Computed values

r2SCAN+rVV10, against HSE06's band edges gives interstitial N in Mg2CdSe3 (Cc) a donor transition level below the conduction band minimum of 1.79 eV, an acceptor ionisation energy (EA − EV) of 2.09 eV and an ionization energy of the deepest defect level, measured from the nearer band edge of 1.10 eV.
r2SCAN, from the Fermi surface gives V2Mo2C3 (C2/m) a mean plasma frequency of 4.22 eV.
r2SCAN meta-GGA predicts that the (0 3 1) surface of Fe2Co5Ga (Pbam) has a γ_surf of 2.3 J/m².
r2SCAN meta-GGA predicts that Ca48GaGe7O64 (Fm-3m) has an E_form of -2.9 eV atom⁻¹.
r2SCAN+U predicts that Ba7W16AsO48 (P1) has a computed VBM–CBM gap of 1.3 eV.
r2SCAN meta-GGA gives NbV15P64 (C2) (remark: the magnetic order is undecided) a magnetization M of 0.0 μB per atom.
DFT-LDA gives Y3SiN2 (P63/mmc) a ρ_calc of 5.36 g/cm^3, an energy above the convex hull of competing phases of 128 meV/atom and a N(EF) of 0.17 per eV per atom.
HSE06 hybrid DFT predicts that CsYHgSe3 (Cmcm) has a computed smallest direct band-gap energy Eg,dir of 2.36 eV. When it is measured, the band gap is 2.54 eV (orthorhombic, single crystal, (001) face, measured on (001) crystal face).
HSE06, as a correction to r2SCAN+rVV10 predicts that the (010) surface of NaScSnO4 (Pmc21) has a HSE06 ionisation potential (IP) of 7.89 eV and an electron affinity χ calculated with HSE06 of 3.34 eV.
r2SCAN meta-GGA gives the (1 0 0) surface of NaCuHfSe3 (Pnma) a γ_surf of 0.3 J/m².
r2SCANh predicts that Pb15Tm8ZnSb8O48 (P1) (remark: with spin-orbit coupling) has an energy above the convex hull of competing phases of 44 meV/atom.
r2SCAN meta-GGA predicts that the (011) surface of LiHf24Si15 (Imm2) has a γ_surf of 2.0 J/m².
GGA-PBEsol gives D019 Fe3Ga (P63/mmc) a ρ_calc of 8.53 g/cm^3, an energy above the convex hull of competing phases of -15 meV/atom and a N(EF) of 0.73 per eV per atom.
r2SCAN+U gives LaCu7O12 (Im-3) a shear elastic modulus of 96 GPa and an elastic modulus of 249 GPa.
r2SCAN+rVV10 predicts that In2GeTe (I-42d) has an E_form of -0.2 eV atom⁻¹.
r2SCAN meta-GGA gives Sc4As3S (Cmmm) a bulk modulus B of 95 GPa.